Calculated properties

formula  space group  case  functional  remark  ¹⁷O A-tensor eigenvalue of smallest magnitude [MHz]  oxygen-17 hyperfine interaction tensor eigenvalue with the middle absolute value [MHz]  ¹⁷O principal hyperfine coupling constant (largest in magnitude) [MHz]  core contribution to the ¹⁷O Fermi contact term [MHz]
monoclinic hafnium oxide  -  indium-for-hafnium substitution paired with a sulfur-for-oxygen substitution, charge 0, spin 1/2, on the O site with 3 Hf at a mean 2.08 Å, about C1 symmetry, nucleus: O with 4 Hf at 2.15 to 2.24 Å, 2.85 Å from the atom with the most spin  HSE06  this charge is never the stable one  -6.53  -6.57  -24.1  4.72
monoclinic ZrO2  P21/c  Hg on Zr's site, charge -1, spin 1/2, about C1 symmetry, nucleus: O with 3 Zr at 2.05 to 2.16 Å, 2.68 Å from the atom with the most spin  HSE06  this charge is never the stable one  0.36  0.59  -12.4  3.59
HZO  Pc  tungsten-for-hafnium substitution paired with interstitial hydrogen, polar orthorhombic phase, Hf and Zr in alternate (001) planes, charge 0, spin 1/2, about C1 symmetry, nucleus: O with 1 Hf at 2.10 Å, 1 H at 2.11 Å, 2 Zr at 2.15 to 2.26 Å and 1 W at 2.22 Å, 2.22 Å from the atom with the most spin  HSE06  -  0.17  5.51  9.23  -0.29